Calculated properties

a Si dangling bond (backed by three Si) with added H near the interface of nitrided SiO2 on Si(001) (z = 1.4 Å into Si, with z = 0 at interface 1) was studied in HISS (remark: one site in one model; a lower structure may be missing; the same calculation in HSE06 missed its lab check), where its dissociation energy for release of a free H atom, defect charge q = 0 in both initial and final states equals 3.52 eV, its hydrogen binding energy referenced to the free atom for a Fermi level at the silicon valence band edge (positive when bound) equals 3.49 eV, its hydrogen binding energy referenced to the free atom for a Fermi level in the middle of the silicon band gap (positive when bound) equals 3.52 eV and its energy required to remove H as a free atom with EF at the bottom of the Si conduction band equals 3.28 eV.